{"formula": "monoclinic hafnia", "case": "interstitial silver atom, total magnetization (μB): 1 for q = +2, 0 for q = +1", "xc": "DD-r2SCAN", "remark": "such values missed their lab check", "Franck–Condon shift dFC in charge state +2, from the geometry of charge state +1 [eV]": 1.46, "Franck–Condon shift dFC in charge state +1, from the geometry of charge state +2 [eV]": 1.53}